Formula & Space group & System & Functional & Remark & Work function φ [eV] \\
\hline
YScPd$_4$Sn$_2$ & R$\bar{3}$m & (11$\bar{2}$0) facet, slab thickness = 11.6 Å & r2SCAN meta-GGA & - & 3.72 \\
VTa$_2$NbC$_4$ & R3m & (11$\bar{2}$0) facet, slab thickness = 7.7 Å & r2SCAN+SOC & - & 3.93 \\
Pt$_2$Ag & P$\bar{3}$m1 & (11$\bar{2}$0) facet, slab thickness = 12.4 Å & r2SCAN+SOC & - & 4.81 \\
SrNbO$_3$ & R$\bar{3}$c & (11$\bar{2}$0) facet, slab thickness = 8.5 Å & r2SCAN meta-GGA & - & 2.68 \\
Cu5In & P-62m & (10-10) surface, 11.9 Å film & r2SCAN meta-GGA & - & 4.49 \\
CaMgY$_2$ & - & film, in (110) orientation,, ~8 Å thick, indexed on the ordered crystal's axes, outermost Ca replaced by Ba & EV93 & - & 2.38 \\
FrVTe$_2$ & C2/c & (001) facet, slab thickness = 11.3 Å & r2SCAN meta-GGA & doubtful: the cell's symmetry or starting geometry may have kept it from a lower structure & 4.11 \\
Pd$_2$AgZn$_6$ & P$\bar{6}$2m & (10$\bar{1}$0) facet, slab thickness = 6.4 Å & vdW-DF-C09 & - & 4.12 \\
CuZn$_3$Ga & Cmcm & (110) facet, slab thickness = 8.1 Å & HSE06 hybrid DFT & - & 4.21 \\
Ga$_2$TeS & - & substitutional Si impurity at the Ga site (SiGa) (next to 1 Ga, 1 S and 2 Te) in a sheet, 1 out of 16 & DFT (PBEsol) & doubtful & 3.72 \\
Au$_3$Ag$_2$In$_2$ & P$\bar{1}$ & (001) facet, slab thickness = 6.6 Å & r2SCAN meta-GGA & - & 3.86 \\
ZrTi3Te8 & - & I substituting for Te (next to 3 Ti) in a sheet, 1 in 24 & mBEEF & doubtful & 5.03 \\
YPd$_2$Ga & - & film, in (100) orientation,, ca. 7 Å thick, outermost gallium exchanged for silicon & HISS & - & 4.22 \\
Ca$_3$Ag$_2$ & P4/mbm & (100) facet, slab thickness = 12.0 Å & r2SCAN meta-GGA & - & 2.92 \\
NbMo2Al8 & C2/m & (100) surface, 13.6 Å film & MVS & - & 3.82 \\
Fe$_3$As & P6$_3$/mmc & (10$\bar{1}$0) facet, slab thickness = 4.3 Å & HSE06 hybrid DFT & doubtful & 4.27 \\
W$_2$Mo$_{13}$ & P$\bar{1}$ & (110) facet, slab thickness = 8.4 Å & DFT (PBEsol) & doubtful: a label or description may not fit the structure that was computed & 3.83 \\
TaSnS$_4$ & C2/m & atomically thin sheet, layer count 2 & rVV10 & doubtful & 5.81 \\
NbIr$_3$ & P6$_3$/mmc & (10$\bar{1}$0) facet, slab thickness = 9.6 Å & HSEsol & - & 4.63 \\
Sr$_2$CaAg$_3$ & P$\bar{3}$m1 & (10$\bar{1}$0) facet, slab thickness = 9.3 Å & r2SCAN meta-GGA & - & 2.72 \\
Mg$_2$La$_3$In & P4/mmm & (101) facet, slab thickness = 14.8 Å & optB86b-vdW & - & 3.08 \\
Co$_3$Ni$_2$Al$_5$ & P4/mmm & (110) facet, slab thickness = 8.0 Å & DFT (PBEsol) & - & 4.90 \\
La6GaSn2 & - & (10-10) film, about 7 Å thick (on the ordered crystal's own axes) & DFT-LDA & - & 3.07 \\
YPt$_2$Cu & I4/mmm & (100) facet, slab thickness = 8.2 Å & DFT (PBEsol) & - & 3.82 \\